DFT results

At the r²SCAN level, tetragonal calcium iridium silicide (CaIr2Si2) (space group I4/mmm) shows a calculated density of 9.58 g cm⁻³, a decomposition energy ΔEd (compound minus competing phases) of -115 meV per atom, a crystal binding energy relative to isolated atoms of 6.16 eV atom⁻¹ and a N(EF) of 0.25 per eV per atom.
At the r²SCAN level, trigonal manganese rhodium antimonide (Mn2Rh3Sb) (space group P-3m1) shows a calculated density of 9.98 g cm⁻³, a decomposition energy ΔEd (compound minus competing phases) of 13 meV per atom, a crystal binding energy relative to isolated atoms of 4.74 eV atom⁻¹ and a N(EF) of 0.21 per eV per atom.
According to r2SCAN+rVV10, rhombohedral In4Ga3O9(AsO4) (space group R3) has a calculated density of 5.64 g cm⁻³, a decomposition energy ΔEd (compound minus competing phases) of 131 meV per atom and a crystal binding energy relative to isolated atoms of 4.65 eV atom⁻¹.
At the r²SCAN level, tetragonal ZnGa2GeN4 (space group P-42m) shows a calculated density of 6.11 g cm⁻³ and a decomposition energy ΔEd (compound minus competing phases) of 30 meV per atom.
According to r²SCAN, tetragonal SrIr2SiAs (space group P4/mmm) has a calculated density of 10.05 g cm⁻³, a decomposition energy ΔEd (compound minus competing phases) of 30 meV per atom, a crystal binding energy relative to isolated atoms of 5.55 eV atom⁻¹ and a N(EF) of 0.35 per eV per atom.
At the r²SCAN level, rhombohedral cobalt zinc indium nitride (Co12Zn3InN3) (space group R-3m) shows a calculated density of 8.59 g cm⁻³, a decomposition energy ΔEd (compound minus competing phases) of 73 meV per atom, a crystal binding energy relative to isolated atoms of 4.07 eV atom⁻¹ and a N(EF) of 0.44 per eV per atom.
At the r²SCAN level, cubic intermetallic MgNi4In (space group F-43m) shows a calculated density of 7.89 g cm⁻³, a decomposition energy ΔEd (compound minus competing phases) of 25 meV per atom, a crystal binding energy relative to isolated atoms of 3.92 eV atom⁻¹ and a N(EF) of 0.89 per eV per atom.
At the r²SCAN level, orthorhombic Zn2GaO2N (space group Cmc2_1) shows a calculated density of 5.85 g cm⁻³, a decomposition energy ΔEd (compound minus competing phases) of 6 meV per atom and a crystal binding energy relative to isolated atoms of 4.02 eV atom⁻¹.
According to r²SCAN, trigonal nickel zinc germanide (Ni2Zn2Ge) (space group P-3m1) has a calculated density of 7.92 g cm⁻³, a decomposition energy ΔEd (compound minus competing phases) of 17 meV per atom, a crystal binding energy relative to isolated atoms of 3.45 eV atom⁻¹ and a N(EF) of 0.41 per eV per atom.
According to r²SCAN, trigonal PbZnTeO6 (space group P321) has a calculated density of 7.62 g cm⁻³, a decomposition energy ΔEd (compound minus competing phases) of -14 meV per atom and a crystal binding energy relative to isolated atoms of 3.83 eV atom⁻¹.
According to r2SCAN+rVV10, monoclinic cesium bromide (Cs18Br19) (space group P2/m) has a calculated density of 4.23 g cm⁻³, a decomposition energy ΔEd (compound minus competing phases) of 25 meV per atom and a crystal binding energy relative to isolated atoms of 3.12 eV atom⁻¹.
When WTe2 (Pmn21) is measured, the density is 9.43 g/cm³ (orthorhombic, 298 K). At the r2SCAN+rVV10 level, orthorhombic WTe2 shows a calculated density of 9.23 g cm⁻³, a crystal binding energy relative to isolated atoms of 4.58 eV atom⁻¹ and a N(EF) of 0.133 per eV per atom.
At the r²SCAN level, orthorhombic GdLuScH3O3 (space group Imm2) shows a calculated density of 6.99 g cm⁻³, a decomposition energy ΔEd (compound minus competing phases) of 52 meV per atom and a crystal binding energy relative to isolated atoms of 5.50 eV atom⁻¹.
At the r²SCAN level, monoclinic Na8GdGa6Ge5O24(CH4)(BH4) (space group P2) shows a calculated density of 3.21 g cm⁻³, a decomposition energy ΔEd (compound minus competing phases) of 96 meV per atom and a crystal binding energy relative to isolated atoms of 4.47 eV atom⁻¹.
At the r²SCAN level, orthorhombic holmium bismuth indium oxide (HoBiIn2O6) (space group Pmc2_1) shows a calculated density of 8.78 g cm⁻³.
At the HSE06 level, tetragonal barium molybdenum oxide (BaMo6O12) (space group I4/m) shows a calculated density of 6.64 g cm⁻³.
At the r²SCAN level, trigonal intermetallic WNi6Sn (space group P-3m1) shows a calculated density of 11.28 g cm⁻³, a decomposition energy ΔEd (compound minus competing phases) of 61 meV per atom, a crystal binding energy relative to isolated atoms of 4.94 eV atom⁻¹ and a N(EF) of 0.54 per eV per atom.
According to r²SCAN, CoReN2 (space group P-6) has a calculated density of 10.62 g cm⁻³, a decomposition energy ΔEd (compound minus competing phases) of -4 meV per atom and a crystal binding energy relative to isolated atoms of 5.51 eV atom⁻¹.
According to r²SCAN, Co36IrB35 (space group P1) has a calculated density of 7.97 g cm⁻³, a decomposition energy ΔEd (compound minus competing phases) of 74 meV per atom, a crystal binding energy relative to isolated atoms of 5.68 eV atom⁻¹ and a N(EF) of 0.27 per eV per atom.
At the r²SCAN level, trigonal Ba23GeSb8(BO3)8 (space group P3m1) shows a calculated density of 4.88 g cm⁻³, a decomposition energy ΔEd (compound minus competing phases) of 26 meV per atom and a crystal binding energy relative to isolated atoms of 5.43 eV atom⁻¹.
Experiment gives MnSi2 (tetragonal) a density of 5.24 g/cm³. At the r²SCAN level, monoclinic manganese silicide (MnSi2) (space group C2/m) shows a calculated density of 5.21 g cm⁻³, a decomposition energy ΔEd (compound minus competing phases) of 9 meV per atom and a crystal binding energy relative to isolated atoms of 4.42 eV atom⁻¹.
At the r²SCAN level, monoclinic intermetallic La6Nd4Ir23 (space group C2/m) shows a calculated density of 15.64 g cm⁻³, a decomposition energy ΔEd (compound minus competing phases) of 38 meV per atom and a N(EF) of 0.58 per eV per atom.
At the r²SCAN level, monoclinic Na5WSbSe2S6 (space group P2) shows a calculated density of 3.28 g cm⁻³, a decomposition energy ΔEd (compound minus competing phases) of 8 meV per atom and a crystal binding energy relative to isolated atoms of 3.52 eV atom⁻¹.
According to LAK, monoclinic Ba24Ca24Mg23Si3P46 (space group Cm) (without spin polarization) has a calculated density of 3.26 g cm⁻³.